Calculated properties

gas-phase dissociative electron attachment e⁻ + Ta(OEt) → Ta⁻ + OEt
functional: B2GP-PLYP-D3(BJ)//ωB97X-D3(BJ)
remark: not checked against measurements; spin-contaminated; an atom's spin-orbit lowering may be too small; a structure keeps a stray imaginary mode
thermochemical threshold energy at 0 K: 4.59 eV

GeF(OH)2⁺ + F + 2e⁻ channel in electron ionization of gaseous GeF2(OH)2
functional: ωB97M-V//ωB97X-D3(BJ)
remark: not checked against measurements
thermochemical threshold energy at 0 K: 13.78 eV

gas-phase dissociative ionization e⁻ + InH2(SMe) → InH2 + SMe⁺ + 2 e⁻
functional: B2GP-PLYP-D3(BJ)//ωB97X-D3(BJ)
remark: not checked against measurements
thermochemical threshold energy at 0 K: 12.25 eV

gas-phase negative ion formation via e⁻ + CHI → CH + I⁻
functional: r2SCAN-D4//ωB97X-D3(BJ)
remark: not checked against measurements; a ground state's spin is unsure
thermochemical threshold energy at 0 K: -0.16 eV

gas-phase dissociative ionization e⁻ + ZnEt(OSiH3) → Zn(OSiH3)⁺ + C2H5 + 2 e⁻
functional: CCSD(T)//ωB97X-D3(BJ)
remark: not checked against measurements
thermochemical threshold energy at 0 K: 11.83 eV

the gas-phase dissociative ionization e⁻ + W(C2H4)(CO)5 → W(CO)5⁺ + C2H4 + 2 e⁻
functional: B2GP-PLYP-D3(BJ)//ωB97X-D3(BJ)
remark: not checked against measurements
thermochemical threshold energy at 0 K: 9.89 eV

gas-phase dissociative ionization e⁻ + ZnCl(OPh) → ZnCl⁺ + OPh + 2 e⁻
functional: r2SCAN-D4//ωB97X-D3(BJ)
remark: not checked against measurements
thermochemical threshold energy at 0 K: 11.88 eV

Al(OSiH3)⁺ + H + 2e⁻ channel in electron ionization of gaseous AlH(OSiH3)
functional: CCSD(T)//ωB97X-D3(BJ)
remark: not checked against measurements
thermochemical threshold energy at 0 K: 10.33 eV